{"formula": "clean Ir(111)", "case": "F atom (bonded to Ta; 4.4 Å above the adsorbate-free surface's top heavy atom) of intact adsorbed TaF5, θ = 0.98 nm⁻²", "xc": "r2SCAN on r2SCAN+rVV10 geometries", "net Bader charge of the fluorine atom in the ground state [e]": -0.60}
{"formula": "amorphous In-Ga-Zn-O (In:Ga:Zn = 3:2:1)", "case": "In atom (with a share of the trapped electrons; neighbours O at 2.07, 2.17, 2.20 and 2.27 Å; nearest metal In at 2.79 Å; 2.82 Å from the defect) at interstitial H (charge -1; as a hydroxyl; nearest metals Ga at 2.4 Å, In at 2.8 Å, In at 3.0 Å, In at 3.2 Å and Ga at 3.2 Å)", "xc": "r²SCAN", "remark": "such values missed their lab check, which had only other elements; a learned potential made the glass; it may ionize in a larger cell; metals trap two of the electrons, and in HSE06 such forms are almost never as stable as charge +1; includes a lasting rearrangement of the glass; the sign means little, as η is near 1", "¹¹⁵In quadrupolar coupling constant C_Q [MHz]": -342, "EFG asymmetry parameter η": 0.97}